r²SCAN gives TbCu2Ge2 [I4/mmm] a mean Bader basin volume (Tb) of 17.2 Å³, a mean Bader basin volume (Cu) of 14.0 Å³ and a mean Bader basin volume (Ge) of 19.1 Å³.